{"compound": "TaTiSi4", "space_group": "P2/c, #13", "system": "(2+2) SL", "method": "r2SCAN", "mean Ti–neighbor distance (10 nearest neighbors) [Å]": 2.677, "mean Ta–neighbor distance (10 nearest neighbors) [Å]": 2.699}